Calculated properties

* WC-type ZrSe (space group P-6m2): DFT-LDA density of states within about 0.2 eV of the Fermi energy 0.112 states/eV per atom, isotropic shear modulus μ (Hill approximation) 83.70 GPa, VRH Young's modulus 208.7 GPa, C11 197.0 GPa, C12 81.86 GPa, C13 108.5 GPa
* NbCo4Ti5 (space group P4/mmm), at 9 GPa: r²SCAN density of states within about 0.2 eV of the Fermi energy 0.668 states/eV per atom, spin polarisation in the vicinity of the Fermi level 34.89 %, highest spin magnetic moment among all atomic sites 1.280 Bohr magnetons
* VZrS2Se2 (space group P-3m1), at 2 GPa: LDA (VWN) (remark: doubtful: the average over energy may be far from the value at the Fermi level itself, and can even change the other way) density of states within about 0.2 eV of the Fermi energy 0.418 states/eV per atom, spin polarisation in the vicinity of the Fermi level 15.82 %
* Mg3NbAu4 (space group P4/mmm), -1% isotropic strain within the (001) plane: GGA-PBEsol (remark: doubtful: the k-mesh, or the interpolation on it, may be too coarse) density of states within about 0.2 eV of the Fermi energy 0.422 states/eV per atom
* TlKIn2O2 (space group Cm), external pressure of 4 GPa: GGA-PBEsol density of states within about 0.2 eV of the Fermi energy 0.124 states/eV per atom
* TaCrGe (space group P-62m): MS-B86bl density of states within about 0.2 eV of the Fermi energy 0.639 states/eV per atom
* V3B2 (space group P4/mbm): DFT-LDA density of states within about 0.2 eV of the Fermi energy 0.371 states/eV per atom
* Ba2ZnAg3Sn4 (space group P-4m2): r²SCAN density of states within about 0.2 eV of the Fermi energy 0.432 states/eV per atom
* Sc4ZrAg5 (space group P4/mmm): r²SCAN density of states within about 0.2 eV of the Fermi energy 0.882 states/eV per atom
* Nb5MoCu4 (space group P4/mmm): r²SCAN density of states within about 0.2 eV of the Fermi energy 0.745 states/eV per atom
* MgHg3S2Se2 (space group R-3m): r²SCAN density of states within about 0.2 eV of the Fermi energy 0.383 states/eV per atom
* CoGe2 (space group C2/m): r²SCAN density of states within about 0.2 eV of the Fermi energy 0.459 states/eV per atom, isotropic shear modulus μ (Hill approximation) 66.41 GPa, VRH Young's modulus 171.6 GPa, ν (Hill average) 0.292, aggregate compressional wave velocity VP 5.340 km/s, polycrystalline transverse sound velocity 2.895 km/s
* Hf2Zr2C3O (space group R-3m): HISS+SOC density of states within about 0.2 eV of the Fermi energy 0.227 states/eV per atom
* TiNbMoCo (space group Imm2): HSE (remark: doubtful: the cells may be in different spin or electronic states, so their differences needn't come from the stated change) density of states within about 0.2 eV of the Fermi energy 0.702 states/eV per atom
* Hf4C3O (space group Cmmm): vdW-DF-C09 density of states within about 0.2 eV of the Fermi energy 0.221 states/eV per atom
* Ag7Cu (space group Pmmm): r²SCAN density of states within about 0.2 eV of the Fermi energy 0.256 states/eV per atom, energy per atom referenced to the P4/mmm structure 13.51 meV/atom